Q: What does transition-state theory on optB88-vdW//r2SCAN+rVV10 give for the reaction C6H6N* + H2O → aniline + OH* at a full inhibitor layer of aniline (bound by aniline + OH* → C6H6N* + H2O; 4.2 per nm²) on amorphous HfO2 surface with an OH density of 6.7 nm⁻² (1.19 nm² slab cell, gas phase at 10 Pa) (remark: r2SCAN+rVV10 missed its lab check on layers' densities and losses; one patch of a glass that a learned potential made)?
A: The log10[k_des(product) (s⁻¹)] at 250 °C is 12.2.

Task: estimate the transition-state theory on rev-vdW-DF2//r2SCAN+rVV10 result for the reaction MoF6 → MoF6* (between the inhibitors) at a full inhibitor layer of trimethoxy(propyl)silane (bound by Si(nPr)(OMe)3 → SiC5H13O2* + CH2O* + ½ H2; 2.0 per nm²) on bare Mo(110) (1.54 nm² cell, gas at 10 Pa) (remark: not checked against measurements; from a constrained structure, not a true saddle; other bonds change too; the adsorbed precursor is ionized, so this holds only at about one per cell; the top may be a constrained point on the way into the layer; with estimated vibrations).
Answer: log10 of the site-normalized net reaction rate in s⁻¹ at 250 °C, with competing channels neglected 4.2, log10 of the site-normalized net reaction rate in s⁻¹ at 400 °C, with competing channels neglected 4.1 and log10 of the site-normalized net reaction rate in s⁻¹ at 550 °C, with competing channels neglected 4.1

Task: estimate the rev-vdW-DF2//r2SCAN+rVV10 result for the reaction Co(CO)3(NO) → Co(CO)2(NO)* + CO* on bare TiN(100) (1.16 nm² cell) (remark: r2SCAN+rVV10 missed its lab check on barriers; from a constrained structure, not a true saddle; its electronic state is in doubt; the adsorbed molecule has a nearly broken bond).
Answer: transition-state energy relative to the adsorbed state 0.77 eV

Task: estimate the r2SCAN+rVV10 result for the reaction MoO2Cl2 → MoOCl2* + O* at a full inhibitor layer of aniline (bound by aniline → C6H6N* + ½ H2; 3.3 per nm²) on bare Ru(10-10) (0.92 nm² cell) (remark: an unconfirmed saddle; r2SCAN+rVV10's magnetism here may be an artefact; the inhibitors move aside, over an unknown barrier).
Answer: QTAIM charge of the reacting Mo atom at the transition state 1.68 e and QTAIM charge of the reacting O atom at the transition state -0.94 e